Compound & Symmetry & Functional & Volume [Å³ per atom] \\
\hline
tetragonal Cs$_2$AuCl (cesium gold chloride) & P4/mmm, no. 123 & PBEsol & 35.1 \\